{"compound": "HfZrNb2", "space_group": "Cmm2", "method": "vdW-DF2", "formation energy from the elements [eV/atom]": 0.1}
{"compound": "IrRuGaTi", "space_group": "No. 156", "system": "3/3 superlattice", "method": "SevenNet-l3i5 (machine-learned potential)", "formation energy from the elements [eV/atom]": -0.7}